First-principles data

With GGA-PBEsol, we obtain for the A-type step on the (111) surface of aluminium (Al) [Fm-3m, no. 225] (unreconstructed, monatomic height) (remark: the same calculation in r2SCAN+rVV10 missed its lab check; not converged with the slab's thickness or the k-mesh) an isolated-step energy per unit length (extrapolated from terrace widths of 6.6 to 13.9 Å) of 88.6 meV/Å.